Computed values

PBE0-D3(BJ)/SMD//B3LYP-D4 with no outer waters run on aqueous conversion of [Ti(C4H4O6)(H2O)4]⁺ (octahedral, doublet, ligand bound by 1 alcohol O and 1 carboxyl O, protonated at alcohol O and carboxyl O) to [Ti(C4H5O6)(OH)(H2O)4]⁺ (octahedral, doublet, ligand bound by 1 carboxyl O, protonated at alcohol O ×2 and carboxyl O), balanced by liquid water; ligand, in any protonation state: L-tartrate (remark: not checked against measurements) finished: standard ΔG at 25 °C = 23.9 kJ mol⁻¹
HSE06-D3(BJ)//r2SCAN+rVV10 run on amorphous SiO₂ with a free OH density of 1.4 nm⁻², etch step (*O)3Si(OH) + HF(g) + NH3(g) → (*O)2SiF(OH) + *OH + NH3(g) (HF breaking the Si-O back bond, with NH3 as the proton's relay), at the Si that starts bonded to O at 1.62, O at 1.63, O at 1.65 and O at 1.66 Å, whose 1.66 Å bond breaks, 1.45 nm² cell (remark: one patch of a glass that a learned potential made; one site of one small amorphous model; the surface is metastable, as it has a lower form) finished: theoretical E_gap (thin slab, incl. surface states, before reaction) = 6.89 eV, slab valence band maximum (VBM) including surface states, relative to vacuum, before reaction = -8.95 eV, energy of the lowest unoccupied state of the initial slab, referenced to vacuum = -2.05 eV
binary-encounter-Bethe (BEB) theory on G0W0 levels//ωB97X-D3(BJ) run on gaseous AlBrI, name: bromoiodoaluminium (remark: not checked against measurements) finished: Maxwellian electron-impact ionization rate coefficient at Te = 2 eV = 7.2e-16 m³/s, Maxwellian electron-impact ionization rate coefficient at Te = 3 eV = 5.1e-15 m³/s, Maxwellian electron-impact ionization rate coefficient at Te = 5 eV = 2.8e-14 m³/s, Maxwellian electron-impact ionization rate coefficient at Te = 10 eV = 1.2e-13 m³/s
r²SCAN run on cadmium selenide (CdSe) [No. 216], in tension along [110], other stresses relaxed finished: tensile Cauchy stress σ at a strain of 15% = 4.74 GPa, tensile Cauchy stress σ at a strain of 17.5% = 5.04 GPa, tensile Cauchy stress σ at a strain of 20% = 5.09 GPa, tensile Cauchy stress σ at a strain of 22.5% = 4.96 GPa